LAK predicts that YPd2Ga (space group Pnma) (r2SCAN structure, axes c < b < a) has a mean Fermi velocity of 4.30 ×10⁵ m/s.